{"compound": "Hf2Zr3C5", "space_group": "C2/m", "system": "(100) surface, 19.0 Å film", "method": "PBEsol", "work function [eV]": 3.63}
{"compound": "RuNi2Cu", "space_group": "P-6m2, no. 187", "system": "(11-20) surface, 3.8 Å thick film", "method": "PBEsol", "density of states within about 0.2 eV of the Fermi level [states/eV per atom]": 1.536, "spin polarisation near the Fermi level [%]": -35.89, "largest spin moment on one atom [μB]": 0.481}
{"compound": "Ba3Gd4O9", "space_group": "R3, no. 146", "method": "PBEsol", "largest spin moment on one atom [μB]": 6.839}
{"compound": "Y2Pt2Bi", "space_group": "P4/mbm, no. 127", "system": "(100) surface, 11.8 Å thick film", "method": "r2SCAN", "surface energy [J/m²]": 1.21}
{"compound": "Sc2Ir", "space_group": "Fd-3m, no. 227", "system": "W incorporated on the Sc sublattice (WSc) (6-fold site), 1 of 16 replaced", "method": "HSE06", "density of states within about 0.4 eV of the Fermi level [states/eV per atom]": 0.613}
{"compound": "ScAg2Zn", "space_group": "P4mm, no. 99", "system": "(110) surface, 4.7 Å thick film", "method": "LDA", "work function [eV]": 3.81}
{"compound": "Au4Cu3Zn", "space_group": "C2/m, no. 12", "system": "Ni incorporated on the Cu sublattice (NiCu) (next to 8 Au and 4 Zn), 1 of 12 replaced", "method": "PBEsol", "lattice constant a [Å]": 5.630, "lattice constant b [Å]": 5.628, "lattice constant c [Å]": 7.809, "mean distance from the doped site to its 12 nearest neighbours [Å]": 2.730, "change in volume per atom [%]": -0.274}
{"compound": "Sc7Ge2Te2", "space_group": "Imm2, no. 44", "system": "(010) surface, 13.7 Å thick film", "method": "HSE06", "density of states within about 0.2 eV of the Fermi level [states/eV per atom]": 0.631}
{"compound": "Pd3S", "space_group": "Cmcm, no. 63", "system": "(100) surface, 3.7 Å thick film", "method": "PBEsol", "density of states within about 0.2 eV of the Fermi level [states/eV per atom]": 0.954}
{"compound": "Zr3Pt4Si4", "space_group": "C2/m, no. 12", "system": "Bi incorporated on the Si sublattice (BiSi) (next to 6 Pt and 3 Zr), 1 of 12 replaced", "method": "HSE06", "remark": "doubtful: it includes the strain energy of another functional's geometry", "substitution energy [eV]": 3.06}
{"compound": "InAl2NAs2", "space_group": "Cm, no. 8", "system": "(010) surface, 3.7 Å thick film", "method": "PBEsol", "ionization potential [eV]": 5.61}
{"compound": "V8Au", "space_group": "I4/mmm, no. 139", "system": "(101) surface, 11.6 Å thick film", "method": "PET-OMat-S (machine-learned potential)", "surface energy [J/m²]": 2.42}
{"compound": "alpha-Sr2VO4", "system": "(100) surface, 9.4 Å thick film", "method": "r2SCAN", "mean distance to the nearest neighbour [Å]": 2.082, "distance between the film's outermost nuclei [Å]": 7.776, "shortest distance between two atoms [Å]": 1.787}
{"compound": "Ag2Cu3", "space_group": "R-3m", "method": "PET-OMat-S (machine-learned potential)", "volume [Å³ per atom]": 14.4}
{"compound": "CrFeIr2", "space_group": "Pmm2, no. 25", "system": "Mn incorporated on the Cr sublattice (MnCr), 1 of 8 replaced", "method": "PBEsol", "remark": "doubtful: the cells may be in different spin or electronic states, so their differences needn't come from the stated change", "substitution energy [eV]": -0.10}
{"compound": "UFe2P2", "space_group": "I4/mmm, no. 139", "system": "Co incorporated on the Fe sublattice (CoFe), 1 of 10 replaced", "method": "r2SCAN", "remark": "doubtful", "substitution energy [eV]": -0.39}
{"compound": "Zr3Ti2Zn", "system": "(110)-oriented film, roughly 9 Å in thickness, outermost Ti sites occupied by Hf", "method": "HSE12s", "net moment [μB per atom]": 0.18}
{"compound": "Ba3Al2Ge2", "space_group": "Immm, no. 71", "method": "SevenNet-0 (machine-learned potential)", "bulk modulus [GPa]": 29}
{"compound": "Ag2CdSiS2Se2", "space_group": "Fmm2, no. 42", "method": "PBEsol", "volume [Å³ per atom]": 23.2}
{"compound": "ZnSnPSb", "space_group": "Cc, no. 9", "system": "(010) surface, 8.4 Å thick film", "method": "r2SCAN", "electron affinity [eV]": 4.39}
{"compound": "Sn2Si5C", "space_group": "Pm", "system": "neutral Sn-on-Si antisite (site 4 of 5), 32-atom cell", "method": "optB86b-vdW", "density of states within about 0.4 eV of the Fermi level [states/eV per atom]": 0.240}
{"compound": "TiV2Si6", "space_group": "C222", "system": "(001) surface, 19.1 Å film", "method": "PBEsol", "density of states within about 0.2 eV of the Fermi level [states/eV per atom]": 0.571}
{"compound": "Ba2Au2Sn", "space_group": "Immm", "system": "(100) surface, 9.5 Å film", "method": "r2SCAN", "surface energy [J/m²]": 0.58}
{"compound": "double perovskite Sr2AlTaO6", "system": "Au incorporated on the Ta sublattice (AuTa), 1 of 4 replaced", "method": "HSEsol", "theoretical widest gap near the Fermi level [eV]": 3.431, "theoretical gap between filled and empty levels [eV]": 3.431}
{"compound": "Co3Pt4Cu", "space_group": "P4/mmm, no. 123", "system": "(110) surface, 3.8 Å thick film", "method": "PBEsol+DMFT", "largest lasting moment of a d shell in the paramagnet [μB]": 1.897, "largest instantaneous moment of a d shell [μB]": 2.029}
{"compound": "Co2NiCu", "space_group": "P3m1", "system": "(11-20) surface, 6.2 Å film", "method": "HSE06", "work function [eV]": 4.14}
{"compound": "Mo5RuIrAl", "space_group": "Pmm2, no. 25", "system": "neutral Ir vacancy (VIr), 32-site supercell, all Δμ = 0 relative to the elemental phases", "method": "HSE06", "remark": "doubtful: it includes the strain energy of another functional's geometry", "defect formation energy [eV]": 4.57}
{"compound": "OsTlOCl4", "space_group": "C2/m, no. 12", "system": "2D sheet, thickness 1 layer", "method": "r2SCAN", "remark": "doubtful", "density of states within about 0.2 eV of the Fermi level [states/eV per atom]": 0.448}
{"compound": "TiCo8", "space_group": "I4/mmm", "system": "(101) surface, 9.5 Å film", "method": "PBEsol", "remark": "doubtful", "net moment [μB per atom]": 1.22}
{"compound": "D019 Ti3In", "space_group": "P63/mmc, no. 194", "system": "Sn incorporated on the Ti sublattice (SnTi), 1 of 18 replaced", "method": "HSE06", "substitution energy [eV]": 0.00}
{"compound": "NbV4W5", "space_group": "P4/mmm, no. 123", "method": "PBEsol", "elastic constant C33 [GPa]": 403.4, "elastic constant C44 [GPa]": 57.93, "Poisson's ratio (Hill average)": 0.372, "longitudinal speed of sound in a polycrystal [km/s]": 5.090, "transverse speed of sound in a polycrystal [km/s]": 2.300, "elastic Debye temperature [K]": 315.7}
{"compound": "LiAgC2", "space_group": "P-6m2, no. 187", "system": "(11-20) surface, 5.6 Å thick film", "method": "PET-OMAD-S (machine-learned potential)", "surface energy [J/m²]": 0.26}